Simulation summary

Na2LiTlI4 (Cmmm), -1% biaxial strain in the (010) plane
functional: PET-MAD-S 1.6 (machine-learned potential)
energy relative to the unstrained cell: 0.902 meV/atom
mean in-plane stress, positive in tension: -0.432 GPa

rhombohedral CsClF₆ (#166), -2% uniaxial strain along [11-20]
functional: r2SCAN+rVV10
energy relative to the unstrained cell: 0.318 meV/atom
uniaxial stress, positive in tension: -0.327 GPa

monoclinic TaNO (#12), +2.4% biaxial strain in the (100) plane
functional: PBEsol
energy relative to the unstrained cell: 16.87 meV/atom
mean in-plane stress, positive in tension: 8.370 GPa

hexagonal lead monotelluride (#194), +2.4% biaxial strain in the (11-20) plane
functional: TM
energy relative to the unstrained cell: 7.394 meV/atom
mean in-plane stress, positive in tension: 1.475 GPa

tetragonal Ba₂InO₃Br (#129), -1% biaxial strain in the (001) plane
functional: PBEsol+D3(BJ)
energy relative to the unstrained cell: 2.012 meV/atom
mean in-plane stress, positive in tension: -1.702 GPa

zinc aluminate spinel, -2.25% uniaxial strain along [111], other dimensions held
functional: rigid-ion Morse (force field)
energy relative to the unstrained cell: 5.989 meV/atom
uniaxial stress, positive in tension: -9.225 GPa

SiGeN2O (P1), +1.5% biaxial strain in the (001) plane, other dimensions held
functional: r2SCAN
energy relative to the unstrained cell: 4.981 meV/atom
mean in-plane stress, positive in tension: 4.325 GPa

rhombohedral Nb₂AlC (#166), +3% biaxial strain in the (0001) plane, other dimensions held
functional: PET-MAD-S 1.6 (machine-learned potential)
energy relative to the unstrained cell: 28.63 meV/atom
mean in-plane stress, positive in tension: 9.761 GPa

rhombohedral CaY₂SnO₆ (#146), +1.5% biaxial strain in the (10-10) plane
functional: r2SCAN+rVV10
energy relative to the unstrained cell: 4.036 meV/atom
mean in-plane stress, positive in tension: 3.117 GPa

trigonal Ba₂SrAs₂ (#164), +0.75% biaxial strain in the (0001) plane
functional: PET-OMAD-S (machine-learned potential)
energy relative to the unstrained cell: 0.827 meV/atom
mean in-plane stress, positive in tension: 0.501 GPa

tetragonal SnGeO₂ (#129), +1% uniaxial strain along [100]
functional: r2SCAN+rVV10
energy relative to the unstrained cell: 0.064 meV/atom
uniaxial stress, positive in tension: 0.136 GPa

ferroelectric orthorhombic zirconium(IV) oxide, +2.4% shear strain between [001] and [010]
functional: r2SCAN
energy relative to the unstrained cell: 1.763 meV/atom
shear stress: 2.062 GPa